ordered Ta3W0.5Mo0.5 [I4/mmm], under biaxial strain of -0.5% in the (110) plane
functional: EAM (force field)
energy relative to the unstrained cell: 0.683 meV/atom
mean in-plane stress, positive in tension: -1.283 GPa

Pb4SnSe3Te2 [R3m], under biaxial strain of -1.5% in the (11-20) plane
functional: r2SCAN
energy relative to the unstrained cell: 4.228 meV/atom
mean in-plane stress, positive in tension: -1.461 GPa

ordered Cd0.4Hg0.6S [R3m], +2.4% [1-100] uniaxial strain
functional: Stillinger-Weber (force field)
energy relative to the unstrained cell: 3.660 meV/atom
uniaxial stress, positive in tension: 1.968 GPa

ordered Hf0.5Zr0.5O2 [Cmmm], sheared by +1.5% between the [100] and [001] axes
functional: MACE-MPA-0 (machine-learned potential)
energy relative to the unstrained cell: 0.932 meV/atom
shear stress: 1.532 GPa

RhCu2Al4 [Cmmm], +2% (001) biaxial strain, out-of-plane dimension fixed
functional: r2SCAN
remark: doubtful
energy relative to the unstrained cell: 11.58 meV/atom

Os2PO5 [I4_1/amd], -1% [001] uniaxial strain
functional: r2SCAN
remark: doubtful
energy relative to the unstrained cell: 0.609 meV/atom

Ta3VMn4Co8 [Pm-3m], +1.5% (111) biaxial strain, out-of-plane dimension fixed
functional: CHGNet 0.3.0 (machine-learned potential)
energy relative to the unstrained cell: 7.113 meV/atom
mean in-plane stress, positive in tension: 5.769 GPa

CsICl6 [R-3], under biaxial strain of -4.5% in the (0001) plane
functional: PET-MAD-S 1.6 (machine-learned potential)
energy relative to the unstrained cell: 9.845 meV/atom
mean in-plane stress, positive in tension: -1.286 GPa

AgSbSe [Pnma], +1.6% [001] uniaxial strain
functional: PBEsol
energy relative to the unstrained cell: 0.559 meV/atom
uniaxial stress, positive in tension: 0.405 GPa

RbKC2O2 [Cmcm], -1.5% [010] uniaxial strain
functional: r2SCAN
energy relative to the unstrained cell: 1.346 meV/atom
uniaxial stress, positive in tension: -1.483 GPa

Na4TeO5 [I4], +0.5% biaxial strain in the (110) plane
functional: PBEsol
energy relative to the unstrained cell: 0.196 meV/atom
mean in-plane stress, positive in tension: 0.479 GPa

Mg2Sc2Li [I4/mmm], +1% biaxial strain in the (100) plane
functional: r2SCAN
energy relative to the unstrained cell: 0.839 meV/atom
mean in-plane stress, positive in tension: 0.671 GPa

Hg4SSe2Te [R3m], under biaxial strain of +0.75% in the (10-10) plane
functional: r2SCAN
energy relative to the unstrained cell: 0.542 meV/atom
mean in-plane stress, positive in tension: 0.436 GPa

ordered In0.75Ga0.25As [I4/mmm], under biaxial strain of -1.6% in the (001) plane
functional: PET-OMat-S (machine-learned potential)
energy relative to the unstrained cell: 4.837 meV/atom
mean in-plane stress, positive in tension: -2.236 GPa

ordered Zr0.5Ti0.5Te2 [P2/m], -1% [001] uniaxial strain
functional: r2SCAN+D3(BJ)
energy relative to the unstrained cell: 0.754 meV/atom
uniaxial stress, positive in tension: -0.796 GPa

Ni5Cu [P-6m2], under biaxial strain of -0.75% in the (0001) plane
functional: SevenNet-l3i5 (machine-learned potential)
energy relative to the unstrained cell: 1.403 meV/atom
mean in-plane stress, positive in tension: -2.779 GPa

BaSr3Pt4Te4 [C2/m], -1% [010] uniaxial strain
functional: r2SCAN+D3(BJ)-ATM
energy relative to the unstrained cell: 0.689 meV/atom
uniaxial stress, positive in tension: -0.867 GPa

AlB2-type CrB2, -0.5% [0001] uniaxial strain
functional: SevenNet-l3i5 (machine-learned potential)
energy relative to the unstrained cell: 0.187 meV/atom
uniaxial stress, positive in tension: -1.549 GPa

CoPd4Ni2Cu [P4mm], +2% (001) biaxial strain, out-of-plane dimension fixed
functional: SevenNet-0 (machine-learned potential)
energy relative to the unstrained cell: 10.68 meV/atom
mean in-plane stress, positive in tension: 6.112 GPa

Ba2CuAgSb2 [P-6m2], +1% [11-20] uniaxial strain
functional: N12
energy relative to the unstrained cell: 0.586 meV/atom
uniaxial stress, positive in tension: 0.727 GPa

galena (PbS) [Fm-3m], +1% (110) biaxial strain, out-of-plane dimension fixed
functional: AM05
energy relative to the unstrained cell: 2.200 meV/atom
mean in-plane stress, positive in tension: 1.310 GPa

CdHgOTe [P-4], +1.5% (001) biaxial strain, out-of-plane dimension fixed
functional: PBEsol
energy relative to the unstrained cell: 3.927 meV/atom
mean in-plane stress, positive in tension: 1.813 GPa

In8NAs7 [R3], sheared by +1.5% between the [1-100] and [0001] axes
functional: PET-MAD-S 1.6 (machine-learned potential)
energy relative to the unstrained cell: 0.459 meV/atom
shear stress: 0.419 GPa

BaCu2O2 [I41/amd], +3% biaxial strain in the (001) plane
functional: CHGNet 0.3.0 (machine-learned potential)
energy relative to the unstrained cell: 7.090 meV/atom
mean in-plane stress, positive in tension: 2.006 GPa